Q: What does r²SCAN+rVV10 give for C2H5ClZn [Pbca]?
A: The m$_{e}$* along c is 0.91 m_e, the electron effective mass along the a axis is 0.98 m_e and the m$_{e}$* along b is 1.0 m_e.

Task: estimate the r²SCAN+rVV10 result for Se$_{4}$SnTl$_{2}$U [P2/m, #10].
Answer: electron effective mass at 8° from [10$\bar{1}$] 0.82 m_e, m$_{e}$* along b 2.6 m_e and electron effective mass at 4° from [101] 11 m_e

Task: estimate the r²SCAN result for yttrium pyrogermanate [P$\bar{1}$, #2].
Answer: electron effective mass at 17° from [1$\bar{1}$0] 0.47 m_e and conduction-band effective mass normal to that direction 0.50 m_e

Q: What does r²SCAN+U give for Ba$_{2}$MnO$_{6}$Ru [C2/m, #12]?
A: The m$_{e}$* along b is 1.8 m_e, the m$_{e}$* (9° from a*) is 2.8 m_e and the electron effective mass at 9° from the c axis is 7.3 m_e.

Task: estimate the r²SCAN result for Gd$_{3}$O$_{7}$Re [Cmcm, #63].
Answer: m$_{e}$* along b 1.8 m_e and electron effective mass along the a axis 18 m_e

Q: What does r²SCAN+U+rVV10 give for Tl2InCrCl6 [R-3]?
A: The electron mass m* in the basal (ab) plane is 2.0 m_e and the m$_{e}$* along c is 23 m_e.

Q: What does r²SCAN give for Y2Cu2O2TeS [P4mm]?
A: The electron mass m* in the basal (ab) plane is 0.41 m_e and the m$_{e}$* along c is 0.75 m_e.

Q: What does r²SCAN give for Na$_{4}$NdPu$_{3}$S$_{8}$ [R$\bar{3}$m, #166]?
A: The electron mass m* in the basal (ab) plane is 5.9 m_e.